{"formula": "BaFeS₂O₈", "sg": "#148", "xc": "PBEsol+U+V (U and V by linear response)", "highest PBEsol+U+V on-site magnetic moment [μB]": 3.52}
{"formula": "MnO2", "sg": "P2/m", "case": "element: Mn", "xc": "PBEsol+U+V (U and V by linear response)", "highest PBEsol+U+V on-site magnetic moment [μB]": 2.91}
{"formula": "FeCoF₆", "sg": "#10", "case": "element: Co", "xc": "PBEsol+U+V (U and V by linear response)", "highest PBEsol+U+V on-site magnetic moment [μB]": 3.95}
{"formula": "spinel MnFe2O4", "sg": "Fd-3m", "case": "element: Fe", "xc": "PBEsol+U+V (U and V by linear response)", "highest PBEsol+U+V on-site magnetic moment [μB]": 3.98}
{"formula": "Co₃P₂O₁₀H₂", "sg": "#2", "case": "element: Co", "xc": "PBEsol+U+V (U and V by linear response)", "highest PBEsol+U+V on-site magnetic moment [μB]": 3.04}
{"formula": "MnTeO3", "sg": "Cc", "case": "element: Mn", "xc": "PBEsol+U+V (U and V by linear response)", "highest PBEsol+U+V on-site magnetic moment [μB]": 4.18}
{"formula": "VLiCl₃", "sg": "#182", "case": "element: V", "xc": "PBEsol+U+V (U and V by linear response)", "highest PBEsol+U+V on-site magnetic moment [μB]": 2.48}
{"formula": "Fe₂CuNaO₄", "sg": "#164", "case": "element: Fe", "xc": "PBEsol+U+V (U and V by linear response)", "highest PBEsol+U+V on-site magnetic moment [μB]": 3.95}
{"formula": "MnMgCaN₂", "sg": "#164", "case": "element: Mn", "xc": "PBEsol+U+V (U and V by linear response)", "highest PBEsol+U+V on-site magnetic moment [μB]": 3.83}
{"formula": "CoBaF₄", "sg": "#36", "case": "element: Co", "xc": "PBEsol+U+V (U and V by linear response)", "highest PBEsol+U+V on-site magnetic moment [μB]": 2.58}
{"formula": "rhombohedral FeF₃", "sg": "#167", "case": "element: Fe", "xc": "PBEsol+U+V (U and V by linear response)", "highest PBEsol+U+V on-site magnetic moment [μB]": 3.98}
{"formula": "alpha-FeNaO₂", "sg": "#166", "case": "element: Fe", "xc": "PBEsol+U+V (U and V by linear response)", "highest PBEsol+U+V on-site magnetic moment [μB]": 3.97}